Computed values

* HfZrRu$_{2}$ intermetallic (#225), (110) face: r2SCAN meta-GGA (remark: on (110), next to Hf, Ru and Zr) r2SCAN energy of H$_{2}$O fragments coadsorbed on neighboring sites -3.34 eV
* barium iron niobium oxide Ba$_{3}$FeNb$_{2}$O$_{9}$ (#164): r2SCAN meta-GGA heat of formation -3.0 eV atom⁻¹
* cesium cobalt sulfide Cs$_{2}$Co$_{3}$S$_{4}$ (#72), (001) face: BEEF-vdW, on RPBE's structures E$_{ads}$(H) from BEEF-vdW 0.87 eV
* vanadium aluminum carbide V$_{12}$Al$_{3}$C$_{8}$ (#193), (0001) face: r2SCAN meta-GGA surface energy σ 2.5 J/m²
* Zr$_{2}$PTe$_{2}$ (#166): r2SCAN+D4 calculated bandgap 0.0 eV
* Ti$_{3}$NbGe$_{2}$C$_{2}$ (#156): r2SCAN meta-GGA shear modulus G 103 GPa, Young's modulus (Y) 258 GPa
* V$_{5}$GeSi$_{2}$ (#140): r2SCAN meta-GGA cell volume per atom 13 Å3/atom
* PtSnTe (P213): r2SCAN+rVV10 magnetization M 0.0 Bohr magnetons per atom
* Ba$_{7}$La$_{16}$Cu$_{4}$CoPt$_{4}$O$_{40}$ (#1): HSE06 hybrid DFT calculated bandgap 3.2 eV
* strontium chromium tungsten oxide Sr$_{8}$Cr$_{7}$WO$_{32}$ (#1): r2SCAN meta-GGA heat of formation -2.6 eV atom⁻¹
* Sr$_{8}$PbY$_{3}$Cu$_{8}$Nb$_{4}$O$_{32}$ (#71): r2SCAN meta-GGA incompressibility 141 GPa
* NaLi$_{6}$Au$_{5}$ intermetallic (#71), (103) face: r2SCAN meta-GGA surface energy σ 0.6 J/m²